| Compound | System | Method | Remark | log10(reaction probability per collision from the gas) at 300 °C, site blocking by the layer ignored |
|---|---|---|---|---|
| reaction MoH2Cp2* → MoH2(cyclo[CCHCHCHCH])(Cp)* + H* on Mo(110) precovered with 11.4 O per nm² | simulation cell of 1.75 nm² in the surface plane | harmonic transition-state theory on optB88-vdW//rev-vdW-DF2 | the same calculation in rev-vdW-DF2 missed its lab check on clean surfaces' barriers; the layer has a lower arrangement that the search missed; the barrier may be far too high, as the path may not begin at the reactant's lowest pose; may be too fast, as any rise to the separated fragments isn't counted | 0.0 |
| reaction Ir(MeCp)(chd)* → Ir(cyclo[CH2CHCHCHCHCH])(MeCp)* + H* on Ir(211) precovered with 7.7 O per nm² | 1.82 nm² cell, chd: 1,3-cyclohexadiene | harmonic transition-state theory on rev-vdW-DF2 | this method missed its lab check on clean surfaces' barriers; the barrier may be far too high, as the path may not begin at the reactant's lowest pose; may be too fast, as any rise to the separated fragments isn't counted | 0.0 |